Calculated properties

According to r2SCAN with spin–orbit coupling, conduction electrons in Cu3Au-type PbPt₃ (remark: The undoped crystal's own electrons and holes change the coefficient by 10 μV/K or more up to 10²¹ per cm³ at 300 K, up to 10²¹ at 600 K and up to 10²¹ at 900 K, and the second set's often at heavier doping and lower temperature too. Those values, of which some even have their sign reversed, hang on the overlap, and on giving electrons and holes the same relaxation time. HSE06 gives these bands no gap) has a 300 K Seebeck coefficient when doped to 1e+18 carriers per cubic centimeter of 28 uV/K, a 300 K Seebeck coefficient when doped to 1e+19 carriers per cubic centimeter of 28 uV/K, a 300 K Seebeck coefficient when doped to 1e+20 carriers per cubic centimeter of 27 uV/K and a 300 K Seebeck coefficient when doped to 1e+21 carriers per cubic centimeter of -8 uV/K. At the r2SCAN with spin–orbit coupling level, hole transport in orthorhombic O₄ScV in Cmcm, no. 63 shows a 300 K Seebeck coefficient when doped to 1e+18 carriers per cubic centimeter of 725 uV/K, a 300 K Seebeck coefficient when doped to 1e+19 carriers per cubic centimeter of 527 uV/K, a 300 K Seebeck coefficient when doped to 1e+20 carriers per cubic centimeter of 329 uV/K and a 300 K Seebeck coefficient when doped to 1e+21 carriers per cubic centimeter of 134 uV/K. At the HSE06 with spin–orbit coupling level, holes in rhombohedral NaAsF6 in R-3 (remark: The holes are so heavy that they may hop rather than move in bands, which the calculation assumes) shows a 300 K Seebeck coefficient when doped to 1e+18 carriers per cubic centimeter of 932 uV/K, a 300 K Seebeck coefficient when doped to 1e+19 carriers per cubic centimeter of 734 uV/K, a 300 K Seebeck coefficient when doped to 1e+20 carriers per cubic centimeter of 536 uV/K and a 300 K Seebeck coefficient when doped to 1e+21 carriers per cubic centimeter of 338 uV/K. According to HSE06 with spin–orbit coupling, conduction electrons in trigonal Au₃RbSe₂ in P-3m1, no. 164 has a 300 K Seebeck coefficient when doped to 1e+18 carriers per cubic centimeter of -435 uV/K, a 300 K Seebeck coefficient when doped to 1e+19 carriers per cubic centimeter of -240 uV/K, a 300 K Seebeck coefficient when doped to 1e+20 carriers per cubic centimeter of -74 uV/K and a 300 K Seebeck coefficient when doped to 1e+21 carriers per cubic centimeter of -37 uV/K. According to r2SCAN with spin–orbit coupling, hole transport in orthorhombic GePtZr in Pnma, no. 62 (remark: The undoped crystal's own electrons and holes change the coefficient by 10 μV/K or more up to 10²⁰ per cm³ at 300 K, up to 10²¹ at 600 K and up to 10²¹ at 900 K, and the second set's often at heavier doping and lower temperature too. Those values, of which some even have their sign reversed, hang on the overlap, and on giving electrons and holes the same relaxation time. HSE06 gives these bands no gap) has a 300 K Seebeck coefficient when doped to 1e+18 carriers per cubic centimeter of -27 uV/K, a 300 K Seebeck coefficient when doped to 1e+19 carriers per cubic centimeter of -25 uV/K, a 300 K Seebeck coefficient when doped to 1e+20 carriers per cubic centimeter of 1 uV/K and a 300 K Seebeck coefficient when doped to 1e+21 carriers per cubic centimeter of 59 uV/K. At the r2SCAN with spin–orbit coupling level, hole transport in monoclinic BF₃S₂ in C2/c, no. 15 shows a 300 K Seebeck coefficient when doped to 1e+18 carriers per cubic centimeter of 682 uV/K, a 300 K Seebeck coefficient when doped to 1e+19 carriers per cubic centimeter of 484 uV/K, a 300 K Seebeck coefficient when doped to 1e+20 carriers per cubic centimeter of 289 uV/K and a 300 K Seebeck coefficient when doped to 1e+21 carriers per cubic centimeter of 109 uV/K. According to r2SCAN with spin–orbit coupling, conduction electrons in orthorhombic SnSr₂Te₃ in Immm, no. 71 has a 300 K Seebeck coefficient when doped to 1e+18 carriers per cubic centimeter of -493 uV/K, a 300 K Seebeck coefficient when doped to 1e+19 carriers per cubic centimeter of -297 uV/K, a 300 K Seebeck coefficient when doped to 1e+20 carriers per cubic centimeter of -112 uV/K and a 300 K Seebeck coefficient when doped to 1e+21 carriers per cubic centimeter of -23 uV/K. At the r2SCAN with spin–orbit coupling level, hole transport in monoclinic F₄Na₂Pd in P2₁/c, no. 14 shows a 300 K Seebeck coefficient when doped to 1e+18 carriers per cubic centimeter of 743 uV/K, a 300 K Seebeck coefficient when doped to 1e+19 carriers per cubic centimeter of 544 uV/K, a 300 K Seebeck coefficient when doped to 1e+20 carriers per cubic centimeter of 346 uV/K and a 300 K Seebeck coefficient when doped to 1e+21 carriers per cubic centimeter of 148 uV/K. According to r2SCAN with spin–orbit coupling, hole transport in cubic Na₂S has a 300 K Seebeck coefficient when doped to 1e+18 carriers per cubic centimeter of 784 uV/K, a 300 K Seebeck coefficient when doped to 1e+19 carriers per cubic centimeter of 586 uV/K, a 300 K Seebeck coefficient when doped to 1e+20 carriers per cubic centimeter of 390 uV/K and a 300 K Seebeck coefficient when doped to 1e+21 carriers per cubic centimeter of 205 uV/K. At the HSE06 with spin–orbit coupling level, conduction electrons in monoclinic Al₂Ba₃P₄ in C2/c, no. 15 shows a 300 K Seebeck coefficient when doped to 1e+18 carriers per cubic centimeter of -551 uV/K, a 300 K Seebeck coefficient when doped to 1e+19 carriers per cubic centimeter of -354 uV/K, a 300 K Seebeck coefficient when doped to 1e+20 carriers per cubic centimeter of -170 uV/K and a 300 K Seebeck coefficient when doped to 1e+21 carriers per cubic centimeter of -53 uV/K. According to HSE06 with spin–orbit coupling, hole transport in monoclinic BiO₃Sr in C2/m, no. 12 has a 300 K Seebeck coefficient when doped to 1e+18 carriers per cubic centimeter of 627 uV/K, a 300 K Seebeck coefficient when doped to 1e+19 carriers per cubic centimeter of 429 uV/K, a 300 K Seebeck coefficient when doped to 1e+20 carriers per cubic centimeter of 233 uV/K and a 300 K Seebeck coefficient when doped to 1e+21 carriers per cubic centimeter of 64 uV/K. At the r2SCAN with spin–orbit coupling level, conduction electrons in rhombohedral Bi₂GeSe₄ in R3m, no. 160 (remark: The undoped crystal's own electrons and holes change the coefficient by 10 μV/K or more up to 10¹⁹ per cm³ at 300 K, up to 10²⁰ at 600 K and up to 10²⁰ at 900 K, and the second set's often at heavier doping and lower temperature too. Those values, of which some even have their sign reversed, hang on the overlap, and on giving electrons and holes the same relaxation time. r2SCAN can close a real gap. HSE06 gives these bands a gap of 0.03 eV) shows a 300 K Seebeck coefficient when doped to 1e+18 carriers per cubic centimeter of 36 uV/K, a 300 K Seebeck coefficient when doped to 1e+19 carriers per cubic centimeter of -6 uV/K, a 300 K Seebeck coefficient when doped to 1e+20 carriers per cubic centimeter of -75 uV/K and a 300 K Seebeck coefficient when doped to 1e+21 carriers per cubic centimeter of -45 uV/K. At the HSE06 with spin–orbit coupling level, conduction electrons in tetragonal ordered Mg₀.₂Hg₀.₈Se in I-4m2, no. 119 shows a 300 K Seebeck coefficient when doped to 1e+18 carriers per cubic centimeter of -129 uV/K and a 300 K Seebeck coefficient when doped to 1e+19 carriers per cubic centimeter of -44 uV/K. According to HSE06 with spin–orbit coupling, hole transport in orthorhombic K₃LiO₇P₂ in C222₁, no. 20 (remark: The holes are so heavy that they may hop rather than move in bands, which the calculation assumes) has a 300 K Seebeck coefficient when doped to 1e+18 carriers per cubic centimeter of 768 uV/K, a 300 K Seebeck coefficient when doped to 1e+19 carriers per cubic centimeter of 569 uV/K, a 300 K Seebeck coefficient when doped to 1e+20 carriers per cubic centimeter of 371 uV/K and a 300 K Seebeck coefficient when doped to 1e+21 carriers per cubic centimeter of 175 uV/K. At the r2SCAN with spin–orbit coupling level, hole transport in tetragonal ordered Zr₀.₇₅Ti₀.₂₅O₂ in I-42m, no. 121 shows a 300 K Seebeck coefficient when doped to 1e+18 carriers per cubic centimeter of 703 uV/K, a 300 K Seebeck coefficient when doped to 1e+19 carriers per cubic centimeter of 506 uV/K, a 300 K Seebeck coefficient when doped to 1e+20 carriers per cubic centimeter of 315 uV/K and a 300 K Seebeck coefficient when doped to 1e+21 carriers per cubic centimeter of 158 uV/K. At the HSE06 with spin–orbit coupling level, hole transport in orthorhombic GaO₆Sc₃ in Cmc2₁, no. 36 shows a 300 K Seebeck coefficient when doped to 1e+18 carriers per cubic centimeter of 579 uV/K, a 300 K Seebeck coefficient when doped to 1e+19 carriers per cubic centimeter of 382 uV/K, a 300 K Seebeck coefficient when doped to 1e+20 carriers per cubic centimeter of 195 uV/K and a 300 K Seebeck coefficient when doped to 1e+21 carriers per cubic centimeter of 83 uV/K.